Calculations on a neutral Sn self-interstitial (Snᵢ) in Sn₃TaSe₈ (P2/m) (24-atom cell) with PBE+D3(BJ) yield a largest displacement magnitude among host-lattice atoms of 0.337 Å.